First-principles data

formula; symmetry; case; functional; E_vac − E_CBM [eV]
ordered BeTe0.75Se0.25; P-4m2; (100) surface, terminated by Be2Te2 over Be2TeSe, from the bulk band edges; r2SCAN; 3.2
Na2Si2O5; P21/c; (10-2) surface, ending in O over O and Si, from the bulk band edges; r2SCAN; 2.3
tetradymite-type Bi2Te2Se; -; (0001) surface, terminated by Te over Bi, from the bulk band edges; r2SCAN+rVV10; 4.7
InCd2AgSe4; I-42m; (110) surface, terminated by AgInSe2 over Cd2Se2, from the bulk band edges; HSE06; 4.8
MgZnPtO4; Imma; (001) surface, ending in Pt2O4 over Zn, from the bulk band edges; r2SCAN; 4.6
FeCrP; Pnma; (001) surface, terminated by Cr over P, from the bulk band edges; r2SCAN; 3.8
C6H18N2O6S2Zn; C2/c; (110) surface, terminated by H over C, O (out of HO), H (out of HO), Zn and S, from the bulk band edges; r2SCAN+rVV10; 1.2
Ba4Bi2O9; P-1; (10-2) surface, ending in O over 2 O, from the bulk band edges; r2SCAN; 3.2
Al2GeO5; Cmcm; (010) surface, terminated by 2 O over 2 Al, from the bulk band edges; HSE06; 3.5
Ba3SiI2; Fddd; (111) surface, terminated by Ba over I, from the bulk band edges; HSE06; 2.0
LiMn2O4; C2/m; (110) surface, ending in Mn over Li, from the bulk band edges; HSE06; 1.2
La4O4Se2S; Amm2; (010) surface, terminated by S (out of La4O4Se2S) over La4O4S (out of La4O4Se2S) and La4O4Se2S, from the bulk band edges; r2SCAN; 3.0